Computed values

Q: What does r²SCAN give for the Ge_Y-V_O associate in cubic O₃Y₂ (Ia-3) (charge -3, on the Y site with 6 O at 2.25 to 2.33 Å, atom: Y with 5 O at 2.26 to 2.33 Å and 1 Ge at 2.81 Å, 2.4 Å from the defect)?
A: The ground-state Bader charge of Y is 2.06 e and the Δq_Bader(Y) relative to the pristine bulk is -0.15 e.